Pb3SnS4 (Pmm2, No. 25), +2.4% uniaxial deformation along [010]
functional: r2SCAN+rVV10
theoretical E_gap: 0.00 eV

C10H6Tl2F4N4 (C2/m, No. 12), at a pressure of 2 GPa
functional: HSE06+D3(BJ)
theoretical E_gap: 2.97 eV